First-principles data

Ag6SbPS6 (R3, No. 146) by MS2 => calculated band-gap energy 1.17 eV